Simulation summary

compound  space group  case  functional  remark  result
gas-phase dissociative ionization e⁻ + InCl2(NEtMe) → InCl2⁺ + NEtMe + 2 e⁻  -  -  r2SCAN-D4//ωB97X-D3(BJ)  not checked against measurements  thermochemical threshold at 0 K 10.33 eV
self-supporting (101)-cut sheet of tetragonal anatase (I41/amd) TiO2 made up of 4 layers of cations  -  2×1 cell, with 2 HCl taken up on each face per 39 Å² cell  r2SCAN+rVV10  not checked against measurements; sensitive to the arrangement of H  absolute difference in E_vac between the top and bottom surfaces 0.00 eV; change in ionization potential relative to the bare film (from the bulk VBM, averaged over both surfaces) 0.71 eV
interstitial O solute atom at the Σ27 asymmetric grain boundary of bcc Mo, (1 -4 1)/(-11 -4 5), 35.4°  -  site ranked 27 of 87 from the most stable by a learned potential, 0.79 solute atoms per nm²  r2SCAN  -  shortest O-Mo contact 2.03 angstrom; Bader charge of the O solute -1.24 e; volume of the O solute's Voronoi cell 11.3 Å3
clean (111) facet of Rh  -  HfCl4 adsorbed, 0.99 nm² cell, gas at 10 Pa  transition-state theory on rev-vdW-DF2//r2SCAN+rVV10  this method missed its lab check on desorption; its electronic state is in doubt; r2SCAN+rVV10's magnetism here may be an artefact  log10 of the equilibrium site occupancy (fraction of sites) by the intact molecule at 250 °C, neglecting reactions 0.0
C  Fd-3m  Nb on C's site, charge +1, atom: C with 4 C at 1.51 to 1.59 Å and 1 Nb at 2.20 Å, 2.2 Å from the defect  PBEsol ΔSCF on r2SCAN geometries  such values missed their lab check  C 1s core-level binding energy shift from the defect-free crystal 1.48 eV
cubic germanium (Ge)  Fd-3m, cubic  interstitial nickel at an extrinsic stacking fault (ESF) on the (111) plane, charge 0  r2SCAN (VASP)  -  QTAIM charge q(Ni) on the minimum-energy site in or adjoining the fault -0.1 e; d_min(Ni–Ge) at the lowest-energy site in or beside the fault 2.323 angstrom; nickel Bader net charge away from the fault (bulk-like site) -0.1 e; minimum Ni–Ge distance far from the fault plane 2.406 angstrom; ΔV_rel at a site remote from the fault plane 7.3 Å3
dissociative ionization channel e⁻ + RuH2(CO)3 → RuH2(CO)2⁺ + CO + 2e⁻ (gas phase, rearranged cation)  -  -  ωB97M-V//ωB97X-D3(BJ)  not checked against measurements; unsure, as CCSD(T) disagrees  thermochemical threshold at 0 K 9.43 eV
SiH2Cl2 on clean Ru(0001)  -  coverage 0.99 per nm², reacted: split into SiCl2 (on Ru) and 2 × H (on Ru), 2 Si-H bonds opened  r2SCAN+rVV10  -  Σq_Bader over the original adsorbate atoms -0.28 e; work function change upon adsorption 0.06 eV
P interstitial at the Σ9 [1-10](114) symmetrical tilt boundary in bcc W  -  one P atom per 0.21 nm² of boundary, pulled along its normal at 0 K with the lateral lattice held, 34-site bicrystal 4.5 Å across at its narrowest with boundaries 13 Å apart, strain counted from the clean bicrystal's length, tension positive  RPBE  -  normal stress σ at a strain of 0% -13.8 GPa; normal stress σ at a strain of 3% -1.0 GPa; normal stress σ at a strain of 6% 9.4 GPa; normal stress σ at a strain of 9% 16.9 GPa; normal stress σ at a strain of 12% 23.5 GPa; normal stress σ at a strain of 13.5% 25.8 GPa
CrB4  Pnnm  r2SCAN structure, axes c < a < b  PBEsol + Boltzmann transport with a constant mean free path  the same calculation in r2SCAN missed its lab check; so anisotropic that a polycrystal's value can lie far from the mean  nH(295 K) from the magnitude of the mean Hall coefficient 1.25 ×10²² cm⁻³; μ_Hall/ℓ (T = 295 K, MFP ℓ in nm) 1.21 cm²/(V s)
slab of Ta-terminated rocksalt TaN(111) (7 atomic layers) sandwiched between two C11b MoSi2(110) electrodes  -  listed from the bottom up, matched at 3:7:3 surface cells, strained by up to 3.3%, each crystal's close-packed rows turned from the last one's by 19° then 19°  LAK + Landauer transport  the same calculation in r2SCAN missed its lab check on sharp joins of pure metals; an idealized interface; sensitive to the cell, as the crystal has few channels; a lower structure may exist  area-normalized resistance 14.6 fΩ m²; mean electron reflectance 61.0 %; Landauer conductance divided by cross-sectional area 0.04175 ×10¹⁵ S/m²
gas-phase transition state leading from WF6 + SiH3OH to W(OSiH3)F5 + HF  -  singlet path; second reactant: a molecular model of a lone silanol, in its smallest model; surface modeled: silica  ωB97X-D3(BJ)  -  interatomic distance R(W-F) of the cleaving bond 2.21 angstrom; W–F Mayer BO (bond being broken) 0.47; interatomic distance R(H-O) of the cleaving bond 1.27 angstrom; H–O Mayer BO (bond being broken) 0.35; r(W–O) for the bond being formed 2.01 angstrom; Mayer bond order of the forming W-O bond 0.80